Simulation summary

compound & space group & method & reflectance (450 nm) [%] & reflectance (550 nm) [%] & reflectance (633 nm) [%] & reflectance (650 nm) [%] \\
\hline
orthorhombic TiNb5 & Cmmm, orthorhombic & DFT-r2SCAN & 55 & 52 & 56 & 58 \\
orthorhombic Sc2NiIn2Sn4 & Cmmm, orthorhombic & DFT-r2SCAN & 59 & 55 & 55 & 56 \\
rock-salt DyBi & - & r2SCAN+rVV10 & 41 & 41 & 41 & 41 \\
tetragonal CsCdBi & P4/nmm, tetragonal & r2SCAN+rVV10 & 42 & 49 & 39 & 38 \\
Hf2Ti3TaN6 & C2/m & DFT-r2SCAN & 55 & 80 & 87 & 88 \\
orthorhombic La2RhIrIn4 & Amm2, orthorhombic & DFT-r2SCAN & 51 & 50 & 51 & 51 \\
orthorhombic Ag5Al3 & Pmm2, orthorhombic & DFT-r2SCAN & 71 & 76 & 80 & 80 \\
tetragonal Mg4In4Sn5 & I4/m, tetragonal & DFT-r2SCAN & 85 & 85 & 85 & 85 \\
monoclinic CuAg3 & C2/m, monoclinic & DFT-r2SCAN & 65 & 83 & 93 & 94 \\
tetragonal La2MgPt4Sn3 & P-4m2, tetragonal & DFT-r2SCAN & 35 & 50 & 50 & 51 \\
monoclinic Y2PtZn2 & C2/m, monoclinic & DFT-r2SCAN & 44 & 56 & 59 & 60 \\
tetragonal AuGeSb2 & I-42d, tetragonal & r2SCAN+rVV10 & 43 & 40 & 44 & 44 \\